Calculated properties

With r2SCAN meta-GGA, we obtain for a (010)-oriented surface of Zr6IrCu5 [Cmmm, #65] (13.6 Å thick film) (remark: doubtful: the cells may differ in a second way, such as a distortion that only some of them made, so their differences needn't come from the stated change) a surface energy of 1.71 J/m².